Computed values

Calculations on AlAs8Ga3In4 [#115] with DFT-PBEsol yield a C44 of 41.70 GPa, a Poisson's ratio νH in the Hill approximation of 0.277, a HV (empirical estimate) of 4.823 GPa, a longitudinal sound velocity vl (polycrystalline) of 4.418 km s⁻¹, an isotropic aggregate VS of 2.454 km s⁻¹ and a Debye temperature from elastic wave velocities of 277.0 K.
Calculations on Li2SrPbBi2 [P-3m1] with SevenNet-l3i5 (machine-learned potential) yield a C44 of 6.74 GPa, a Poisson's ratio νH in the Hill approximation of 0.378, a longitudinal sound velocity vl (polycrystalline) of 2.008 km s⁻¹, an isotropic aggregate VS of 0.890 km s⁻¹ and a Debye temperature from elastic wave velocities of 97.97 K.
Calculations on CMoNZr [#174] with MACE-MPA-0 (machine-learned potential) yield a C44 of 83.69 GPa, a Poisson's ratio νH in the Hill approximation of 0.375, a longitudinal sound velocity vl (polycrystalline) of 6.463 km s⁻¹, an isotropic aggregate VS of 2.886 km s⁻¹ and a Debye temperature from elastic wave velocities of 424.2 K.
With rigid-ion Morse (force field), we obtain for O4SiSr2 [#139] a C44 of 51.53 GPa, a Poisson's ratio νH in the Hill approximation of 0.320, a longitudinal sound velocity vl (polycrystalline) of 6.346 km s⁻¹, an isotropic aggregate VS of 3.267 km s⁻¹ and a Debye temperature from elastic wave velocities of 469.5 K.
Calculations on Sc2Te3 [#167] with PET-MAD-S 1.6 (machine-learned potential) yield a C44 of 30.76 GPa, a Poisson's ratio νH in the Hill approximation of 0.285, a longitudinal sound velocity vl (polycrystalline) of 4.052 km s⁻¹, an isotropic aggregate VS of 2.222 km s⁻¹ and a Debye temperature from elastic wave velocities of 235.6 K.
Calculations on Pt3W [#123] with PET-OMAD-S (machine-learned potential) yield a C44 of 99.48 GPa, a Poisson's ratio νH in the Hill approximation of 0.340, a longitudinal sound velocity vl (polycrystalline) of 4.397 km s⁻¹, an isotropic aggregate VS of 2.166 km s⁻¹ and a Debye temperature from elastic wave velocities of 293.0 K.
Calculations on BiPSc2 [#194] with PET-OMAD-S (machine-learned potential) yield a C44 of 61.84 GPa and a Poisson's ratio νH in the Hill approximation of 0.294.
Calculations on TaTiRu4Rh2 [P4/mmm] with PET-OMat-S (machine-learned potential) yield a C44 of 152.0 GPa, a Poisson's ratio νH in the Hill approximation of 0.310, a longitudinal sound velocity vl (polycrystalline) of 5.692 km s⁻¹, an isotropic aggregate VS of 2.987 km s⁻¹ and a Debye temperature from elastic wave velocities of 407.6 K.
With PET-OMat-S+D3(BJ) (machine-learned potential), we obtain for IrKSe2 [#166] a C44 of 33.88 GPa, a Poisson's ratio νH in the Hill approximation of 0.253, a longitudinal sound velocity vl (polycrystalline) of 3.946 km s⁻¹, an isotropic aggregate VS of 2.268 km s⁻¹ and a Debye temperature from elastic wave velocities of 266.1 K.
Calculations on Cd2HfZn3 [#123] with PET-OMAD-S (machine-learned potential) yield a C44 of 35.25 GPa, a Poisson's ratio νH in the Hill approximation of 0.377, a longitudinal sound velocity vl (polycrystalline) of 3.451 km s⁻¹, an isotropic aggregate VS of 1.536 km s⁻¹ and a Debye temperature from elastic wave velocities of 199.4 K.
With PET-OMAD-S (machine-learned potential), we obtain for RbPbTlBr6 [P312] a C44 of 5.88 GPa, a Poisson's ratio νH in the Hill approximation of 0.351, a longitudinal sound velocity vl (polycrystalline) of 1.909 km s⁻¹, an isotropic aggregate VS of 0.916 km s⁻¹ and a Debye temperature from elastic wave velocities of 90.27 K.
Calculations on InIrMgZr [#216] with DFT-HSE06 yield a C44 of 102.0 GPa and a Poisson's ratio νH in the Hill approximation of 0.321.